## IrTeBr in P3m1
rev-vdW-DF2 results
stiffness matrix element C13: 20.95 GPa
stiffness matrix element C33: 25.74 GPa
stiffness matrix element C44: 12.11 GPa
ν<sub>H</sub>: 0.273